First-principles data

CH3C(O)CHCHC(CC)CC* → CH2C(O)CHCHC(CC)CC* + H* on Ru(10-11)
functional: rev-vdW-DF2
remark: this method missed its lab check; the barrier may be far too high, as the path may not begin at the reactant's lowest pose
activation barrier from the adsorbed reactant: 0.60 eV

NH3* dissociation to NH2* and H* on the Mo(110) surface at a Cp precoverage of 2.3 nm⁻², 1.75 nm² cell
functional: r2SCAN+rVV10//rev-vdW-DF2
remark: the same calculation in rev-vdW-DF2 missed its lab check on clean surfaces' barriers
activation barrier from the adsorbed reactant: 0.66 eV
reverse activation barrier from the separately adsorbed products: 1.77 eV